Calculated properties

Q: What does DD-r2SCANH with spin-orbit coupling give for K3TlF4 (I4/mmm, no. 139)?
A: The calculated E_gap is 6.90 eV.